DFT results

When a surface Ru atom (bonded to H, 6 Al and 4 Ru; 0.1 Å above the adsorbate-free surface's top heavy atom) beside reacted AlHMe2 (split into C2H6Al (on Ru) and H (on Ru)) on clean RuAl(110) slab (at a coverage of 1.00/nm²) is calculated with r2SCAN ΔSCF on r2SCAN+rVV10 geometries (remark: its lab check passed, but had no case like this; other products may be lower), the ruthenium 3d5/2 core-electron binding energy shift (ΔCEBE) from the same level in the substrate is -0.06 eV, the initial-state contribution to the substrate-referenced ruthenium 3d5/2 binding-energy shift is 0.06 eV and the ΔBE_final(Ru 3d5/2) vs. substrate peak is -0.12 eV.